When LiCrGe2O6 (C2/c) is calculated with r²SCAN, the incompressibility is 111 GPa.

When Sr2NbVO6 (I4/m) is calculated with r2SCAN+U, the maximum local magnetic moment is 1.44 μ_B, the saturation magnetization is 0.00 T and the min(E_non-FM) − E_FM is -44 meV per magnetic atom.